## Au12Ge (space group Im-3)
DFT (r2SCAN) results
G-modulus: 16.1 GPa
Young's modulus (Y): 46.5 GPa
Poisson ratio: 0.44
calculated density: 17.4 g/cc
modulus of hydrostatic compression: 139 GPa
A<sub>U</sub>: 1.6

## SrCu2 (space group C2/m)
DFT (r2SCAN) results
Sr 4d projected DOS at the Fermi level (states/eV per Sr atom): 0.63
Cu 3d projected DOS at the Fermi level (states/eV per Cu atom): 0.079

## intermetallic HfNb<sub>3</sub>Zn<sub>8</sub> (space group P3m1)
DFT (r2SCAN) results
mean Hf Bader volume: 15.4 Å^3
mean Nb Bader volume: 17.1 Å^3
mean Zn Bader volume: 14.3 Å^3

## Hf7N8 (space group P-1)
DFT (r2SCAN) results
Hf 5d electron count per atom (filled states): 2.2
centre of gravity of the occupied Hf 5d states with respect to the Fermi energy: -4.74 eV
N 2p electron count per atom (filled states): 4.1
centre of gravity of the occupied N 2p states with respect to the Fermi energy: -5.07 eV